Formula, Symmetry, System, Theory, "B vibrational energy ħω (lowest of three modes, frozen host lattice) [meV]", Energy quantum of the second-highest of the three localised boron vibrations with the host held fixed [meV], Energy of the highest of the three local vibrational modes of B in a frozen host lattice [meV]
hexagonal TaN, P-62m, "interstitial B (B_i) diffusion, at rest: B in a N site, N expelled, highest 3D-diffusion saddle, B with 1 N neighbours, host N off lattice sites", DFT-r2SCAN, 89, 89, 138